Q: What does PBE give for hexagonal FeGe [P6/mmm] (spins alternating (0001) planes)?
A: The near-Fermi-level density of states (DOS, window half-width ≈ 0.4 eV) is 0.772 states/eV per atom, the largest atomic spin magnetic moment is 1.486 Bohr magnetons and the energy relative to the ferromagnetically initialized state is -10.50 meV per Fe atom.
As measured, FeGe (hexagonal, P6/mmm) has an ordered moment of 1.67 μB (for Fe, 4.2 K).

Task: estimate the r2SCAN+rVV10 result for Ga<sub>3</sub>B<sub>3</sub>N<sub>4</sub>P<sub>2</sub> [P3m1, No. 156] (at 1.5 gigapascals).
Answer: near-Fermi-level density of states (DOS, window half-width ≈ 0.4 eV) 0.227 states/eV per atom

Task: estimate the HSEsol result for ThGa<sub>2</sub> [I4<sub>1</sub>/amd, No. 141] (+1.6% biaxial strain parallel to (001)).
Answer: calculated band-gap energy 0.00 eV
Experimentally, unstrained ThGa2 (Cc type, tetragonal, I41/amd) has a band gap of 0 eV (a metal, no gap).

Task: estimate the r²SCAN result for CSi<sub>9</sub> [Cm, No. 8] (-3.6% uniaxial deformation along [001]).
Answer: cell volume per atom 17.4 Å3/atom

Q: What does SCAN give for CdMnTe<sub>2</sub> [R3m, No. 160] (at 1.5 gigapascals) (remark: doubtful: it includes the strain energy of another functional's geometry)?
A: The H − H(P3m1) is -4.92 meV atom⁻¹.

Q: What does PBE+D3 give for AuSbSSe [R3m, No. 160]?
A: The formation energy from the elements is -0.05 eV atom⁻¹.

Q: What does WC give for CdO [Fm-3m, No. 225] (remark: doubtful)?
A: The near-Fermi-level density of states (DOS, window half-width ≈ 0.2 eV) is 0.043 states/eV per atom.

Task: estimate the SevenNet-0 (machine-learned potential) result for MnCoNi<sub>2</sub> [Pmmm, No. 47] (-0.5% uniaxial deformation along [100]).
Answer: cell volume per atom 11.1 Å3/atom

Q: What does RPBE give for Ba<sub>2</sub>LaTaO<sub>6</sub> [C2/m, No. 12] (+1% biaxial strain parallel to (001)) (remark: doubtful)?
A: The conduction-band effective mass is 0.79 m_e.

Task: estimate the PBEsol result for Sn<sub>3</sub>Si<sub>7</sub>C<sub>2</sub> [P3m1, No. 156] (at 4 gigapascals).
Answer: calculated band-gap energy 0.00 eV

Task: estimate the Stillinger-Weber (force field) result for Hg<sub>3</sub>STe<sub>2</sub> [P3m1, No. 156] (under uniaxial strain of +1.5% in the [0001] direction, other dimensions fixed).
Answer: lowest optical-branch frequency at the BZ center (negative for an imaginary mode) 32.89 cm-1

Q: What does PBE give for RuPdNi<sub>2</sub>Ge<sub>4</sub> [Pm, No. 6] (remark: doubtful: the average over energy may be far from the value at the Fermi level itself, and can even change the other way)?
A: The near-Fermi-level density of states (DOS, window half-width ≈ 0.2 eV) is 0.322 states/eV per atom.